{"formula": "tetragonal Sr₂PdAg", "sg": "P4/mmm, tetragonal", "case": "K at the Sr position (K(Sr)), 1 in 16", "xc": "MACE-MPA-0 (machine-learned potential)", "substitutional energy [eV]": 1.10}
{"formula": "tetragonal ordered Al₂Sn₀.₅Ge₀.₅Te", "sg": "I4̄, tetragonal", "xc": "MS2", "remark": "doubtful: it includes the strain energy of another functional's geometry", "mixing energy relative to Al₂GeTe and Al₂SnTe in the I4̄2d structure [meV per atom]": 6.757}
{"formula": "triclinic Ca₃Bi₃As₂PSe₂S", "sg": "P1, triclinic", "xc": "AM05", "average electron effective mass [m_e]": 2.24}
{"formula": "NbPd₂", "case": "slab cut parallel to the (010) plane, about 10 Å thick, with Ag for the outermost Pd", "xc": "HSE06", "work function Φ [eV]": 4.15}
{"formula": "orthorhombic UCrC₂", "sg": "Pnma, orthorhombic", "xc": "PBEsol", "DOS within ~0.4 eV of E_F [states/eV per atom]": 0.959}
{"formula": "orthorhombic Pb₂CdSeTe₂", "sg": "Imm2, orthorhombic", "case": "(010) slab, 12.4 Å film", "xc": "r²SCAN", "mean distance to the closest neighbouring atom [Å]": 2.938, "z_max − z_min of the slab's atomic positions [Å]": 9.791, "smallest interatomic separation [Å]": 2.835}
{"formula": "NaLaSe2", "sg": "R-3m", "case": "(11-20) surface, 13.0 Å film", "xc": "LDA", "ionization potential (IP) [eV]": 4.71}
{"formula": "hexagonal RuRh₃", "sg": "P6₃/mmc, hexagonal", "case": "(0001) slab, 8.6 Å film", "xc": "r²SCAN", "mean distance to the closest neighbouring atom [Å]": 2.604, "z_max − z_min of the slab's atomic positions [Å]": 6.387, "smallest interatomic separation [Å]": 2.587}
{"formula": "rock-salt yttrium(III) nitride", "sg": "Fm3̄m, cubic", "case": "Cl at the N position (Cl(N)), 1 in 16", "xc": "BEEF-vdW", "calculated largest energy gap near the Fermi level [eV]": 0.232, "calculated energy of the lowest unoccupied state relative to the highest occupied state [eV]": 0.000, "experiment": "undoped YN (Fm-3m): band gap = 1.5 eV"}
{"formula": "Li2ZnGeSe4", "sg": "Pc", "case": "Ni substituting for Li (site 1 of 2), 1 in 8", "xc": "HSE06", "lattice constant a [Å]": 6.600, "b [Å]": 6.902, "lattice constant c [Å]": 10.50, "mean dopant-site bond length (CN = 4) [Å]": 2.467, "change in cell volume per atom [%]": -1.081}
{"formula": "monoclinic ordered Ga₀.₈₇₅Al₀.₁₂₅P₀.₈₇₅As₀.₁₂₅", "sg": "Cm, monoclinic", "case": "neutral P vacancy (V(P)) (site 5 of 7), 32-atom cell, from the pure elements", "xc": "LDA", "remark": "doubtful: it includes the strain energy of another functional's geometry", "E_form [eV]": 3.38}
{"formula": "potassium hexafluoroiridate(V)", "case": "slab cut parallel to the (112̄0) plane, about 8 Å thick (on the ordered crystal's own axes), with Cl for the outermost F", "xc": "HSE06", "net magnetization [Bohr magnetons per atom]": 0.25}
{"formula": "cubic TiVFeCo", "sg": "F4̄3m, cubic", "xc": "BEEF-vdW", "calculated band gap [eV]": 0.00}
{"formula": "La2CoCuO6", "sg": "R-3", "case": "(11-20) surface, 10.9 Å film", "xc": "PBEsol", "remark": "doubtful: the cell isn't fully relaxed", "work function Φ [eV]": 5.41}
{"formula": "Ga4BP4Sb", "case": "(11-20) film, about 8 Å thick (on the ordered crystal's own axes), with N for the outermost P", "xc": "r²SCAN", "ionization potential (IP) [eV]": 4.81}
{"formula": "cubic potassium hexabromoiridate", "sg": "Fm3̄m, cubic", "case": "neutral Br vacancy (V(Br)), 36-atom cell, from the pure elements", "xc": "PET-OMat-S (machine-learned potential)", "E_form [eV]": 1.10}
{"formula": "rhombohedral Nb₇Rh₆", "sg": "R3̄m, rhombohedral", "xc": "PBEsol", "DOS within ~0.4 eV of E_F [states/eV per atom]": 0.890, "modulus of rigidity (Hill average) [GPa]": 110.0, "Hill-averaged Young's modulus [GPa]": 286.6, "single-crystal elastic constant C11 [GPa]": 418.4, "single-crystal elastic constant C12 [GPa]": 142.0, "single-crystal elastic constant C13 [GPa]": 158.1}
{"formula": "monoclinic NaRuBi₂O₆", "sg": "P2₁/c, monoclinic", "case": "(001) slab, 4.0 Å film", "xc": "HISS", "remark": "not the ground state; doubtful: this k-mesh is coarse for a metal", "conduction band minimum below the vacuum level [eV]": 3.38}
{"formula": "rhombohedral RuIrNi₂Al₄", "sg": "R3̄m, rhombohedral", "case": "(112̄0) slab, 8.3 Å film", "xc": "r²SCAN", "work function Φ [eV]": 4.96}
{"formula": "monoclinic NiTa₂Se₆", "sg": "C2/m, monoclinic", "case": "2D sheet, 2 layers", "xc": "PBEsol", "work function Φ [eV]": 5.30}
{"formula": "rhombohedral Rh₂Co₅", "sg": "R3̄m, rhombohedral", "case": "(112̄0) slab, 5.1 Å film", "xc": "r²SCAN", "γ_surf [J m⁻²]": 2.35}
{"formula": "monoclinic CaIn₃Bi₂", "sg": "C2/c, monoclinic", "xc": "HSE06", "remark": "doubtful: it includes the strain energy of another functional's geometry", "ΔH_f [eV/atom]": -0.24}
{"formula": "rhombohedral tetraaluminium tricarbide", "case": "Cu at the Al position (Cu(Al)) (site 2 of 2), 1 in 16", "xc": "PBEsol", "substitutional energy [eV]": 2.94}
{"formula": "rhombohedral cadmium carbodiimide", "sg": "R3̄m, rhombohedral", "case": "Al at the Cd position (Al(Cd)), 1 in 8", "xc": "HSE06", "substitutional energy [eV]": -0.73}
{"formula": "hexagonal Hf₄BiAsP₂", "sg": "P6̄m2, hexagonal", "case": "(112̄0) slab, 5.6 Å film", "xc": "HISS", "work function Φ [eV]": 4.06}
{"formula": "rhombohedral Lu₈C₃N", "sg": "R3̄m, rhombohedral", "xc": "PBEsol", "mean atomic volume [Å^3/atom]": 19.4}
{"formula": "monoclinic ordered Cs₀.₅K₀.₅HfTe₂", "sg": "Pm, monoclinic", "xc": "r²SCAN", "volumetric mass density [g cm⁻³]": 6.553, "mean distance to the closest neighbouring atom [Å]": 3.090, "mean K–neighbor distance (6 nearest neighbors) [Å]": 3.598, "mean Cs–neighbor distance (6 nearest neighbors) [Å]": 3.655}
{"formula": "tetragonal Ba₂AgZn₃Sn₄", "sg": "P4̄m2, tetragonal", "case": "neutral Ba self-interstitial (Baᵢ), 30-atom cell", "xc": "r²SCAN", "largest displacement of a host atom [Å]": 2.567}
{"formula": "monoclinic Sr₂CaZn₉", "sg": "C2/m, monoclinic", "xc": "r²SCAN", "lattice constant a [Å]": 9.705, "b [Å]": 5.605, "lattice constant c [Å]": 9.264, "volumetric mass density [g cm⁻³]": 5.652, "mean distance to the closest neighbouring atom [Å]": 2.776, "β angle of the conventional unit cell [deg]": 110.4}
{"formula": "MgHf4N5", "sg": "I4/m", "xc": "r²SCAN", "mean atomic volume [Å^3/atom]": 11.3}
{"formula": "Ba2SrHf2O7", "sg": "I4/mmm", "case": "neutral Sr-on-Hf antisite, 24-atom cell, from the pure elements", "xc": "PBEsol", "E_form [eV]": 9.34}
{"formula": "hexagonal LuPdPb", "sg": "P6̄2m, hexagonal", "xc": "HSE06", "ΔH_f [eV/atom]": -0.85}